First-principles data

The (11-20) surface plane of Sc2Co12P7 (P-6) (outermost layer Co, subsurface Sc2P, Co and P) was studied in r²SCAN, where its electron work function equals 3.66 eV.

Within r²SCAN, the (110) surface plane of Sc2WMn3 (C2/m) (outermost layer Mn, subsurface Sc) is found to have an electron work function of 3.41 eV.

Within r²SCAN, the (11-1) surface plane of FeSiB (C2/m) (outermost layer Si, subsurface B) is found to have an electron work function of 4.94 eV.

Within r²SCAN, the (101) surface plane of Sr3Cd8Ge4 (I4/mmm) (outermost layer Cd, subsurface Cd and Ge) is found to have an electron work function of 3.82 eV.

The (110) surface plane of SrRu4Sb12 (Im-3) (outermost layer a half layer of Sb, subsurface Ru2Sb2) was studied in r²SCAN, where its electron work function equals 4.65 eV.

Within r²SCAN, the (101) surface of MgNbPd6 (P4/mmm) (ending in half a plane of MgPd over 2 Pd) is found to have an electron work function of 4.28 eV.

The (11-20) surface plane of TmCo3B2 (P6/mmm) (outermost layer a half layer of Co, subsurface TmCoB2) was studied in r²SCAN, where its electron work function equals 4.18 eV.

Within r²SCAN, the (001) surface of Ti2VC2 (C2/m) (ending in V over TiC) is found to have an electron work function of 3.34 eV.

Within r²SCAN+rVV10, the (20-1) surface plane of CrNbS5 (P2_1/m) (outermost layer S, subsurface Cr, 2 S (out of NbS2), S, S, Nb (out of NbS2) and Cr) is found to have an electron work function of 5.51 eV.

The (130) surface plane of Pd3Ge (Cmcm) (outermost layer Ge, subsurface Pd) was studied in r²SCAN, where its electron work function equals 4.83 eV.

Within r²SCAN+rVV10, the (010) surface plane of CuTiSn2S5 (Cmc2_1) (outermost layer Sn, subsurface S, S, TiS and Sn) is found to have an electron work function of 5.11 eV.

The (100) surface plane of MgTi3V5O16 (P1) (outermost layer a half layer of O, subsurface O and TiVO) was studied in r²SCAN, where its electron work function equals 5.12 eV.

The (100) surface plane of CaPt4Au (F-43m) (outermost layer a half layer of Ca, subsurface 2 Pt) was studied in r²SCAN, where its electron work function equals 4.16 eV.

The (110) surface plane of Sr8Rh5 (Pm-3m) (outermost layer Sr4Rh3, subsurface Sr4Rh2) was studied in r²SCAN, where its electron work function equals 2.82 eV.

The (100) surface of Sc2Nb (C2/m) (ending in ScNb over Sc) was studied in r²SCAN, where its electron work function equals 3.89 eV.

The (10-11) surface plane of AlB2-type ZrB2 (outermost layer B, subsurface Zr) was studied in r²SCAN, where its electron work function equals 4.09 eV. In experiments on ZrB2 (P6/mmm), the work function is 3.67 eV (extrapolated to 0 K; increases linearly with temperature, thermionic emission).

The (110) surface plane of L12 Ni3Sn (outermost layer a half layer of NiSn, subsurface 2 Ni) was studied in r²SCAN, where its electron work function equals 4.54 eV.

Within r²SCAN, the (311) surface plane of LuNi2O4 (Fd-3m) (outermost layer Ni, subsurface 3 O) is found to have an electron work function of 4.23 eV.

Within r²SCAN, the (001) surface plane of Ca5Ge3 (I4/mcm) (outermost layer a half layer of Ge, subsurface 2 Ca) is found to have an electron work function of 3.92 eV.

The (101) surface plane of Nb5Ga3 (I4/mcm) (outermost layer Nb, subsurface Ga) was studied in r²SCAN, where its electron work function equals 4.03 eV.

Within r²SCAN, the (001) surface plane of Y6AuS5 (C2/m) (outermost layer a half layer of Y, subsurface 3 S) is found to have an electron work function of 3.20 eV.

Within r²SCAN, the (110) surface plane of La4CoSnBi (Cmcm) (outermost layer a half layer of Co, subsurface Bi) is found to have an electron work function of 3.21 eV.

The (100) surface plane of Sr2Au4Ge3Si (P-4m2) (outermost layer SrAu2Ge2, subsurface SrAu2GeSi) was studied in r²SCAN, where its electron work function equals 3.98 eV.

Within r²SCAN, the (111) surface of Ti3TaN (Pm-3m) (ending in half a plane of N over Ti3Ta) is found to have an electron work function of 4.47 eV.

Within r²SCAN, the (10-11) surface plane of Zr5Al3C (P6_3/mcm) (outermost layer a half layer of ZrAl, subsurface Zr) is found to have an electron work function of 3.44 eV.

The (111) surface of CsCl-type CoSi (Pm-3m) (ending in half a plane of Co over Si) was studied in r²SCAN, where its electron work function equals 4.59 eV. Experimentally, CoSi (P213) has a work function of 4.87 eV (polycrystal).

Within r²SCAN, the (100) surface plane of BaMg12 (I4/mmm) (outermost layer a half layer of Mg, subsurface BaMg4) is found to have an electron work function of 3.31 eV.

Within r²SCAN+rVV10, the (110) surface plane of Ca11Bi10 (I4/mmm) (outermost layer 2 Ca (out of Ca4Bi), subsurface Ca4Bi8) is found to have an electron work function of 2.53 eV.

The (101) surface plane of CaPdPtGe2 (P4/nmm) (outermost layer a half layer of Ca, subsurface PdGe) was studied in r²SCAN, where its electron work function equals 3.29 eV.

Within r²SCAN, the (011) surface plane of TbCoC2 (Amm2) (outermost layer Co, subsurface C) is found to have an electron work function of 4.17 eV.

Within r²SCAN, the (100) surface of Ca3Cu4Si4 (Immm) (ending in Ca3Cu4Si4 over Ca3Cu4Si4) is found to have an electron work function of 3.82 eV.

The (0001) surface of Rh6Sn5B2 (P-62m) (ending in 3 Rh over Sn3B) was studied in r²SCAN, where its electron work function equals 4.19 eV.